Within DFT-r2SCAN, Sc at the Σ5 (210)[001] symmetric tilt grain boundary in fcc Cu (substituting on the most compressed Cu site, one solute atom per 0.86 nm²) (remark: this method missed its lab check) is found to have an E_seg vs. substitutional solute in bulk Cu (E_seg < 0: segregation favored) of 0.05 eV.